First-principles data

* Zn6Se2STe3 in No. 157: PBE0 (remark: doubtful: it includes the strain energy of another functional's geometry) energy of mixing from Zn2SeTe and Zn2STe in the P3m1 structure -1.310 meV/atom